## trigonal GeScSe3 (space group P-31m), start: r²SCAN, carriers: holes
G0W0 from r²SCAN results
minimum directional hole effective mass (G₀W₀): 0.78 m_e
G0W0 hole effective mass along the heaviest direction: 1.72 m_e
assured hole DOS mass mdh from single-shot GW: 1.06 m_e
hole Fermi-surface complexity factor from one-shot GW: 5.7
assured G₀W₀ valence-band complexity factor: 1.8